DFT results

crystal & space group & case & theory & remark & result & experiment \\
\hline
AlNbO4 & Pnc2 & -1.5% biaxial strain in the (100) plane & PBEsol & - & lowest q = 0 optical phonon frequency ν$_{opt}$ (minus sign if imaginary) 144.9 1/cm & - \\
InGaAsSb & Pmm2 & -1.5% biaxial strain in the (001) plane & PET-OMAD-S (machine-learned potential) & - & lowest q = 0 optical phonon frequency ν$_{opt}$ (minus sign if imaginary) 47.08 1/cm & - \\
SrCaSTe & R3m & - & MACE-MPA-0 (machine-learned potential) & - & lowest q = 0 optical phonon frequency ν$_{opt}$ (minus sign if imaginary) 93.94 1/cm & - \\
Ga$_{2}$BN$_{3}$ & R3 & - & PET-MAD-S 1.6 (machine-learned potential) & - & lowest q = 0 optical phonon frequency ν$_{opt}$ (minus sign if imaginary) 162.0 1/cm & - \\
Ti$_{2}$LaRbO$_{6}$ & P4/mmm & - & PBE & - & lowest q = 0 optical phonon frequency ν$_{opt}$ (minus sign if imaginary) -162.5 1/cm & - \\
Ge5C3 & P-43m & -1% uniaxial strain along [001] & PBE & - & lowest q = 0 optical phonon frequency ν$_{opt}$ (minus sign if imaginary) 135.5 1/cm & - \\
PtV$_{6}$Si & Pm$\bar{3}$ & -2.25% (001) biaxial strain, out-of-plane dimension fixed & PET-OMat-S (machine-learned potential) & - & lowest q = 0 optical phonon frequency ν$_{opt}$ (minus sign if imaginary) 137.8 1/cm & - \\
ordered AlP$_{0.5}$As$_{0.5}$ & P3m1 & - & PBEsol & - & lowest q = 0 optical phonon frequency ν$_{opt}$ (minus sign if imaginary) 82.58 1/cm; average ε$_{∞}$ 8.952; zero-frequency electronic refractive index (directional average) 2.992 & - \\
potassium calcium triiodide (KCaI$_{3}$) & P4/mbm & - & PBE & - & lowest q = 0 optical phonon frequency ν$_{opt}$ (minus sign if imaginary) -28.28 1/cm & - \\
Mo$_{2}$W & P$\bar{3}$m1 & uniaxial strain ∥ [0001]: -1.2% & PET-OMAD-S (machine-learned potential) & - & lowest q = 0 optical phonon frequency ν$_{opt}$ (minus sign if imaginary) 170.5 1/cm & - \\
magnesium tin nitride (MgSnN$_{2}$) & R3m & lattice parameters set to MgGeN$_{2}$ values & PBE+D3 & - & lowest q = 0 optical phonon frequency ν$_{opt}$ (minus sign if imaginary) 50.48 1/cm & - \\
rock salt silver(I) chloride & Fm$\bar{3}$m & -3% (111) biaxial strain, out-of-plane dimension fixed & PBE & - & lowest q = 0 optical phonon frequency ν$_{opt}$ (minus sign if imaginary) 117.5 1/cm; average ε$_{∞}$ 5.147; zero-frequency electronic refractive index (directional average) 2.269; n$_{e}$ − n$_{o}$ 0.024 & unstrained AgCl (Fm-3m): electronic permittivity 3.9, refractive index 2.0965 (at 500 nm, 297.05 K) \\
ordered AlSb$_{0.25}$As$_{0.75}$ & P$\bar{4}$3m & - & MACE-MPA-0+D3(BJ) (machine-learned potential) & - & lowest q = 0 optical phonon frequency ν$_{opt}$ (minus sign if imaginary) 83.96 1/cm & - \\
KNaGeF$_{6}$ & F$\bar{4}$3m & - & PET-MAD-S 1.6 (machine-learned potential) & - & lowest q = 0 optical phonon frequency ν$_{opt}$ (minus sign if imaginary) 46.00 1/cm & - \\
VAlCd$_{4}$O$_{8}$ & P2/m & - & SevenNet-l3i5 (machine-learned potential) & - & lowest q = 0 optical phonon frequency ν$_{opt}$ (minus sign if imaginary) -195.3 1/cm & - \\
IrHf$_{3}$Si$_{4}$ & Pm & - & PET-OMat-S (machine-learned potential) & - & lowest q = 0 optical phonon frequency ν$_{opt}$ (minus sign if imaginary) 75.92 1/cm & - \\
Sn3SiO8 & Immm & - & PBEsol & - & lowest q = 0 optical phonon frequency ν$_{opt}$ (minus sign if imaginary) 98.86 1/cm; average ε$_{∞}$ 4.364; zero-frequency electronic refractive index (directional average) 2.089 & - \\
InAl5As6 & P3m1 & - & PBEsol & - & lowest q = 0 optical phonon frequency ν$_{opt}$ (minus sign if imaginary) 34.88 1/cm & - \\
BiAgPCl & - & two-dimensional crystal, strained +1% along both in-plane axes & LDA & - & lowest q = 0 optical phonon frequency ν$_{opt}$ (minus sign if imaginary) 49.56 1/cm & - \\
In2PAs & P-4m2 & -1% biaxial strain in the (110) plane & GFN1-xTB (tight binding) & - & lowest q = 0 optical phonon frequency ν$_{opt}$ (minus sign if imaginary) 29.63 1/cm & - \\
TaCd3 & Pm-3m & - & PBE & - & lowest q = 0 optical phonon frequency ν$_{opt}$ (minus sign if imaginary) 103.3 1/cm & - \\
Ni$_{6}$FeCu & Cmmm & - & SevenNet-0 (machine-learned potential) & - & lowest q = 0 optical phonon frequency ν$_{opt}$ (minus sign if imaginary) 106.4 1/cm & - \\
cubic perovskite potassium tin triiodide & - & at p = 4 GPa & PBEsol & doubtful: the k-mesh, or the interpolation on it, may be too coarse & lowest q = 0 optical phonon frequency ν$_{opt}$ (minus sign if imaginary) -34.71 1/cm & - \\
ordered MoS$_{1.5}$Se$_{0.5}$ & P3m1 & uniaxial strain ∥ [1$\bar{1}$00]: -3% & PBE+D3(BJ) & - & lowest q = 0 optical phonon frequency ν$_{opt}$ (minus sign if imaginary) 34.08 1/cm & - \\